Within r2SCAN+rVV10, from the optical spectrum, PbSb$_2$ (P4/nmm, #129) is found to have a plasma frequency ω$_p$ of the free electrons of 6.96 eV.